First-principles data

Q: What does vdW-DF-cx give for S8Ta3Zr (space group Pmma)?
A: The mass density is 6.37 g/cm³, the energy relative to the most stable decomposition products is 68 meV/atom and the DOS at EF is 0.73 per eV per atom.

Q: What does r2SCAN, of the electrons alone, at long wavelengths give for InS6Sb3 (space group C2/m)?
A: The birefringence is 0.827 and the refraction index is 3.541.

Q: What does DFT (r2SCAN) give for CoHoSn (space group Pnma)?
A: The formation enthalpy is -0.51 eV/atom.

Task: estimate the DFT (r2SCAN) result for a (41-50)-oriented surface of Nb6Zr (space group R-3).
Answer: E_surf 2.07 J/m²

Q: What does HSE06+D3 give for Te2Se (space group R3m)?
A: The average volume per atom is 28.5 Å³/atom.

Q: What does DFT (r2SCAN) give for ReRuSc2 (space group Fm-3m)?
A: The shear modulus is 35 GPa and the E is 96 GPa.

Q: What does DFT (r2SCAN) give for Mg17Ga12 (space group I-43m)?
A: The average volume per atom is 19.3 Å³/atom.

Q: What does hybrid DFT (HSE06) give for CrS3Si (space group P-31m)?
A: The calculated lowest direct bandgap is 2.36 eV.

Task: estimate the r2SCAN, for the best-conducting or the mean polarisation result for BiGaO2 (space group R-3m).
Answer: photon energy at which the imaginary part of the interband dielectric function reaches 1 (highest-conductivity polarization or polarization average) 1.83 eV

Task: estimate the hybrid DFT (HSE06) result for CsHgSmTe3 (space group Cmcm) (remark: 4f levels left out).
Answer: calculated VBM–CBM gap 1.71 eV

Task: estimate the DFT (r2SCAN) result for KBa2CrNbReO9 (space group P3m1).
Answer: largest atomic magnetic moment 2.28 Bohr magnetons, magnetization 0.06 T, abs(P(EF)) 100 % and energetic preference for ferromagnetism over the lowest-lying alternative ordering 26 meV per magnetic atom

Task: estimate the hybrid DFT (HSE06) result for andalusite (Al2O5Si) (temperature: 600).
Answer: highest principal lattice thermal conductivity at 600 K from the Peierls–Boltzmann equation with the HSE06 hybrid functional 6.64 W/(m K), isotropic average of κl at 600 K in the absence of isotopic disorder (HSE06 Boltzmann transport calculation) 5.29 W/(m K), relative contribution of four-phonon processes to the scattering of heat-carrying modes at 600 K, from the Boltzmann transport equation with HSE06 11.9 %, phonon mean free path at 50% cumulative lattice thermal conductivity at 600 K (BTE, HSE06) 17.6 nm, lattice thermal conductivity along the a axis at 600 K from the Boltzmann transport equation with HSE06 3.68 W/(m K) and κph,b (600 K, HSE06 BTE) 5.50 W/(m K)

Q: What does Boltzmann equation in PET-MAD, on a structure that the potential relaxed and DFT didn't give for Bi10Co9CuHf4Sc2Zr4 (space group P-4) (temperature: 300)?
A: The average κL at 300 K (MLIP, BTE) is 7.01 W/(m K), the maximum directional lattice thermal conductivity κ_lat at T = 300 K (BTE with MLIP force constants) is 8.67 W/(m K), the lattice thermal conductivity along the least conductive direction at 300 K (BTE, machine-learned potential) is 6.18 W/(m K), the lattice thermal conductivity anisotropy ratio κ_max/κ_min at 300 K (BTE, machine-learned potential) is 1.40, the orientation-averaged phonon thermal conductivity at 300 K excluding phonon-isotope scattering (BTE with MLIP force constants) is 7.04 W/(m K) and the avg. phonon linewidth/frequency (300 K, BTE, ML potential) is 0.63 %.

Task: estimate the r2SCAN+U result for BaCu3O4 (space group Cmmm) (temperature: 300) (remark: without scattering by spins).
Answer: r2SCAN+U Boltzmann-transport lattice thermal conductivity κl along the highest-κ direction at 300 K 7.11 W/(m K), average κL at 300 K without isotope scattering (r2SCAN+U, phonon BTE) 5.66 W/(m K), r2SCAN+U phonon thermal conductivity in the a direction at 300 K from Boltzmann transport theory 6.80 W/(m K), lattice thermal conductivity along the b axis at 300 K (BTE, r2SCAN+U) 7.11 W/(m K) and phonon thermal conductivity in the c direction at 300 K from the BTE with r2SCAN+U force constants 2.95 W/(m K)

Task: estimate the r2SCAN+rVV10 result for Ge3Y (space group Cmcm).
Answer: majority-minus-minority spin polarisation of the current 0.00 %, rms electron velocity at the Fermi level 8.48 10⁵ m/s, minimum plasma frequency over all directions 2.80 eV, resistivity–MFP product 16.7 10⁻¹⁶ Ω m², ρ0λ along the optimal transport axis 12.4 10⁻¹⁶ Ω m² and resistivity × electron MFP, worst axis 40.8 10⁻¹⁶ Ω m²

Q: What does DFT (r2SCAN) give for CoNi4Zn2Si8 (space group I4/m)?
A: The average volume per atom is 13.1 Å³/atom.